Computed values

With r2SCAN meta-GGA, we obtain for a neutral P vacancy (site 5 of 7) in In6AlP7 (space group R3m) (42-atom cell) an average outward relaxation of the first-neighbor shell around the defect of -0.011 angstrom and a displacement d_max of the most displaced host atom of 0.745 angstrom.